Crystal & Symmetry & System & Theory & Remark & Calculated min. direct gap [eV] & experiment \\
\hline
β-Sn3N4 & P63/m & (0001) surface, 5.2 Å film & DFT-PBE & doubtful: the gap is so narrow that the bands may be crossed or inverted & 0.204 & bulk Sn3N4 (γ, spinel, Fd-3m): band gap 1.55 eV \\
monoclinic NaSb & P21/c & (001) face, 11.0 Å slab & DFT (LDA) & - & 0.889 & bulk NaSb (P21/c): band gap 0.82 eV \\
rhombohedral Tl3AsSe3 & R3m & (11-20) face, 14.7 Å slab & HSE06@PBE & - & 1.334 & bulk Tl3AsSe3 (R3m): band gap 1.3 eV \\
zincblende GaP & - & (110) face, 11.7 Å slab & PBE0@PBE & - & 3.160 & bulk GaP (F-43m): smallest direct gap 2.8 eV \\
rhombohedral BiSbI6 & R3 & atomically thin sheet, 1L & DFT-HSE06 & - & 3.077 & - \\
monoclinic ordered W0.5Mo0.5S1.25Se0.75 & Cm & atomically thin sheet, 2-layer-thick film & HSE06@PBE & - & 1.964 & - \\
orthorhombic ordered Si0.5Ge0.5 & Iba2 & (100) face, 6.8-Å-thick slab passivated with hydrogen & DFT-PBE & - & 0.881 & - \\
LuCuNI & P3m1 & - & HSEsol & - & 2.536 & - \\